Computed values

With r²SCAN, we obtain for GdZrAu<sub>2</sub>Ga<sub>2</sub> (P-6m2, No. 187) an average volume of gadolinium atoms by Bader partitioning of 18.1 Å³, an average volume of zirconium atoms by Bader partitioning of 14.7 Å³, an average volume of gold atoms by Bader partitioning of 25.3 Å³ and an average volume of gallium atoms by Bader partitioning of 17.8 Å³.
With r²SCAN, we obtain for YRh2 (P63/mmc) an average volume of yttrium atoms by Bader partitioning of 14.6 Å³ and an average volume of rhodium atoms by Bader partitioning of 19.1 Å³.
Calculations on Ba5Ge2N6 (C2/c) with r²SCAN yield an average volume of barium atoms by Bader partitioning of 26.4 Å³, an average volume of germanium atoms by Bader partitioning of 10.1 Å³ and an average volume of nitrogen atoms by Bader partitioning of 18.5 Å³.
With r²SCAN, we obtain for Sc<sub>12</sub>InAl<sub>3</sub> (P4/mmm, No. 123) an average volume of scandium atoms by Bader partitioning of 16.1 Å³, an average volume of indium atoms by Bader partitioning of 39.6 Å³ and an average volume of aluminum atoms by Bader partitioning of 37.1 Å³.
Calculations on PdRhTe<sub>6</sub> (R-3, No. 148) with r2SCAN+rVV10 yield an average volume of palladium atoms by Bader partitioning of 18.4 Å³, an average volume of rhodium atoms by Bader partitioning of 17.8 Å³ and an average volume of tellurium atoms by Bader partitioning of 27.5 Å³.
Calculations on ZrPd<sub>6</sub>Au<sub>5</sub> (Cmmm, No. 65) with r²SCAN yield an average volume of zirconium atoms by Bader partitioning of 12.2 Å³, an average volume of palladium atoms by Bader partitioning of 15.8 Å³ and an average volume of gold atoms by Bader partitioning of 17.9 Å³.
Calculations on Rb<sub>3</sub>MgBr<sub>5</sub> (I4/mcm, No. 140) with r2SCAN+rVV10 yield an average volume of rubidium atoms by Bader partitioning of 28.5 Å³, an average volume of magnesium atoms by Bader partitioning of 6.2 Å³ and an average volume of bromine atoms by Bader partitioning of 43.7 Å³.
Calculations on Na<sub>2</sub>HgS<sub>2</sub> (Pbca, No. 61) with r²SCAN yield an average volume of sodium atoms by Bader partitioning of 10.0 Å³, an average volume of mercury atoms by Bader partitioning of 30.1 Å³ and an average volume of sulfur atoms by Bader partitioning of 36.8 Å³.
Calculations on Mo4Cr (I4/m) with r²SCAN yield an average volume of molybdenum atoms by Bader partitioning of 15.8 Å³ and an average volume of chromium atoms by Bader partitioning of 12.0 Å³.
With r²SCAN, we obtain for Zr<sub>2</sub>VPdN (P4/mmm, No. 123) an average volume of zirconium atoms by Bader partitioning of 14.0 Å³, an average volume of vanadium atoms by Bader partitioning of 12.8 Å³, an average volume of palladium atoms by Bader partitioning of 26.4 Å³ and an average volume of nitrogen atoms by Bader partitioning of 11.3 Å³.
Calculations on Na2Hf(BO3)2 (R-3) with r²SCAN yield an average volume of sodium atoms by Bader partitioning of 8.4 Å³, an average volume of hafnium atoms by Bader partitioning of 9.9 Å³, an average volume of boron atoms by Bader partitioning of 1.6 Å³ and an average volume of oxygen atoms by Bader partitioning of 15.4 Å³.
With r²SCAN, we obtain for Pd8Sn2Sb (C2/m) an average volume of palladium atoms by Bader partitioning of 16.8 Å³, an average volume of tin atoms by Bader partitioning of 15.8 Å³ and an average volume of antimony atoms by Bader partitioning of 17.4 Å³.
Calculations on BaEr2NiO5 (Immm) with r2SCAN+U yield an average volume of barium atoms by Bader partitioning of 22.7 Å³, an average volume of erbium atoms by Bader partitioning of 12.6 Å³, an average volume of nickel atoms by Bader partitioning of 8.4 Å³ and an average volume of oxygen atoms by Bader partitioning of 12.8 Å³.
With r2SCAN+rVV10, we obtain for KNa<sub>5</sub>I<sub>6</sub> (C2/m, No. 12) an average volume of potassium atoms by Bader partitioning of 21.1 Å³, an average volume of sodium atoms by Bader partitioning of 10.4 Å³ and an average volume of iodine atoms by Bader partitioning of 56.6 Å³.
Calculations on YNiZnGa<sub>2</sub> (I-4m2, No. 119) with r²SCAN yield an average volume of yttrium atoms by Bader partitioning of 16.1 Å³, an average volume of nickel atoms by Bader partitioning of 16.3 Å³, an average volume of zinc atoms by Bader partitioning of 15.6 Å³ and an average volume of gallium atoms by Bader partitioning of 18.5 Å³.
Calculations on Hf<sub>2</sub>ZrNiRh<sub>2</sub>Al<sub>3</sub> (Amm2, No. 38) with r²SCAN yield an average volume of hafnium atoms by Bader partitioning of 13.9 Å³, an average volume of zirconium atoms by Bader partitioning of 13.9 Å³, an average volume of nickel atoms by Bader partitioning of 24.6 Å³, an average volume of rhodium atoms by Bader partitioning of 25.7 Å³ and an average volume of aluminum atoms by Bader partitioning of 10.2 Å³.
With r2SCAN+U, we obtain for SrNi<sub>2</sub>TeO<sub>6</sub> (R3, No. 146) an average volume of strontium atoms by Bader partitioning of 15.6 Å³, an average volume of nickel atoms by Bader partitioning of 9.4 Å³, an average volume of tellurium atoms by Bader partitioning of 9.1 Å³ and an average volume of oxygen atoms by Bader partitioning of 12.7 Å³.
With r2SCAN+rVV10, we obtain for K<sub>4</sub>BiH (Cmcm, No. 63) an average volume of potassium atoms by Bader partitioning of 26.0 Å³, an average volume of bismuth atoms by Bader partitioning of 84.5 Å³ and an average volume of hydrogen atoms by Bader partitioning of 18.3 Å³.
Calculations on Ca<sub>4</sub>Cr<sub>7</sub>Al<sub>51</sub> (P-3m1, No. 164) with r²SCAN yield an average volume of calcium atoms by Bader partitioning of 14.0 Å³, an average volume of chromium atoms by Bader partitioning of 22.5 Å³ and an average volume of aluminum atoms by Bader partitioning of 16.0 Å³.
With r²SCAN, we obtain for GdCdSn<sub>2</sub> (P4/mmm, No. 123) an average volume of gadolinium atoms by Bader partitioning of 19.1 Å³, an average volume of cadmium atoms by Bader partitioning of 23.2 Å³ and an average volume of tin atoms by Bader partitioning of 28.9 Å³.
Calculations on K<sub>2</sub>Th<sub>2</sub>SnTe<sub>6</sub> (C2/m, No. 12) with r2SCAN+rVV10 yield an average volume of potassium atoms by Bader partitioning of 23.0 Å³, an average volume of thorium atoms by Bader partitioning of 24.2 Å³, an average volume of tin atoms by Bader partitioning of 26.1 Å³ and an average volume of tellurium atoms by Bader partitioning of 51.5 Å³.
Calculations on NbVPd2 (P4/mmm) with r²SCAN yield an average volume of niobium atoms by Bader partitioning of 14.4 Å³, an average volume of vanadium atoms by Bader partitioning of 11.0 Å³ and an average volume of palladium atoms by Bader partitioning of 17.9 Å³.
Calculations on ScAu<sub>2</sub>Zn<sub>2</sub>Ga (P-3m1, No. 164) with r²SCAN yield an average volume of scandium atoms by Bader partitioning of 10.9 Å³, an average volume of gold atoms by Bader partitioning of 23.6 Å³, an average volume of zinc atoms by Bader partitioning of 13.4 Å³ and an average volume of gallium atoms by Bader partitioning of 16.6 Å³.
With r²SCAN, we obtain for FeIr<sub>3</sub>Al<sub>2</sub> (P4/mmm, No. 123) an average volume of iron atoms by Bader partitioning of 9.3 Å³, an average volume of iridium atoms by Bader partitioning of 21.1 Å³ and an average volume of aluminum atoms by Bader partitioning of 4.2 Å³.
Calculations on Nb15W (Cmmm) with r²SCAN yield an average volume of niobium atoms by Bader partitioning of 17.6 Å³ and an average volume of tungsten atoms by Bader partitioning of 21.5 Å³.
Calculations on Np<sub>3</sub>Rh<sub>4</sub>P<sub>4</sub> (Immm, No. 71) with r²SCAN yield an average volume of neptunium atoms by Bader partitioning of 18.6 Å³, an average volume of rhodium atoms by Bader partitioning of 16.0 Å³ and an average volume of phosphorus atoms by Bader partitioning of 16.5 Å³.
Calculations on Ba6Ca2RuIr3O18 (Cm) with r²SCAN yield an average volume of barium atoms by Bader partitioning of 23.2 Å³, an average volume of calcium atoms by Bader partitioning of 10.5 Å³, an average volume of ruthenium atoms by Bader partitioning of 9.7 Å³, an average volume of iridium atoms by Bader partitioning of 10.9 Å³ and an average volume of oxygen atoms by Bader partitioning of 13.2 Å³.
Calculations on Cs<sub>3</sub>ErSc<sub>2</sub>Te<sub>6</sub> (C2/m, No. 12) with r2SCAN+rVV10 yield an average volume of cesium atoms by Bader partitioning of 38.7 Å³, an average volume of erbium atoms by Bader partitioning of 17.1 Å³, an average volume of scandium atoms by Bader partitioning of 12.2 Å³ and an average volume of tellurium atoms by Bader partitioning of 46.4 Å³.
With r²SCAN, we obtain for Ta<sub>2</sub>Cr<sub>3</sub>Ga (R-3m, No. 166) an average volume of tantalum atoms by Bader partitioning of 15.8 Å³, an average volume of chromium atoms by Bader partitioning of 12.5 Å³ and an average volume of gallium atoms by Bader partitioning of 14.3 Å³.
Calculations on V<sub>12</sub>CrSi<sub>3</sub> (Pmmm, No. 47) with r²SCAN yield an average volume of vanadium atoms by Bader partitioning of 11.4 Å³, an average volume of chromium atoms by Bader partitioning of 15.0 Å³ and an average volume of silicon atoms by Bader partitioning of 17.7 Å³.
With r²SCAN, we obtain for Mg5Rh2AgBi2 (P4/mbm) an average volume of magnesium atoms by Bader partitioning of 7.0 Å³, an average volume of rhodium atoms by Bader partitioning of 31.9 Å³, an average volume of silver atoms by Bader partitioning of 36.3 Å³ and an average volume of bismuth atoms by Bader partitioning of 34.5 Å³.
With r²SCAN, we obtain for Tb2Ni2Al (Immm) an average volume of terbium atoms by Bader partitioning of 17.9 Å³, an average volume of nickel atoms by Bader partitioning of 20.5 Å³ and an average volume of aluminum atoms by Bader partitioning of 16.1 Å³.